{"compound": "Ra2ZnN2", "space_group": "I4/mmm", "method": "HSE06", "calculated band gap [eV]": 1.06}
{"compound": "Rb2BeO2", "space_group": "P21/c", "method": "r2SCAN", "heat of formation [eV per atom]": -1.93}
{"compound": "H in Cu (c_Sc = 150 ppm, T = 130 °C)", "method": "VASP (PBEsol)", "diffusion barrier [eV]": 0.410, "binding energy to the trapping centre [eV]": 0.0670, "log10 of the effective diffusion coefficient in m² s⁻¹": -11.46, "log₁₀ of the gas permeability in mol/(m·s·Pa^(1/2))": -15.18}
{"compound": "TlThN", "space_group": "P4/nmm", "method": "r2SCAN", "heat of formation [eV per atom]": -1.26}
{"compound": "ThZnAsN", "space_group": "P63mc", "method": "HSE06+D3", "average volume per atom [Å^3/atom]": 18.4}
{"compound": "NaVTeO6", "space_group": "Ima2", "system": "neutral Va_{O}, oxygen-rich environment", "method": "r2SCAN+U", "formation energy E_f [eV]": 2.09}
{"compound": "Al2SeS2", "space_group": "I41md", "method": "r2SCAN+rVV10", "volumetric mass density [g cm⁻³]": 2.73, "energy relative to competing phases [meV/atom]": 18, "cohesive energy [eV per atom]": 4.42}
{"compound": "LiH", "space_group": "Fm-3m", "method": "HSE06", "calculated min. direct gap [eV]": 3.97}
{"compound": "CsTa3SnSb4", "space_group": "P6/mmm", "method": "r2SCAN+rVV10", "heat of formation [eV per atom]": -0.30}
{"compound": "InSnF3", "space_group": "R-3", "method": "optB86b-vdW", "volumetric mass density [g cm⁻³]": 4.88, "energy relative to competing phases [meV/atom]": 32}
{"compound": "crystal of WSe2 grown at anion share 0.3 and a temperature of 1050 °C, with tantalum doping of 10^20 per cm³", "method": "VASP (PBEsol)", "log10 p (cm^-3)": 20.00, "acceptor ionization energy [eV]": 0.0789, "log₁₀ solid solubility (cm⁻³)": 21.18, "chemical potential excess over saturation [eV]": -0.720}
{"compound": "half-Heusler LuPtBi", "system": "(110) facet", "method": "r2SCAN+rVV10", "γ_surf [J m-2]": 1.35}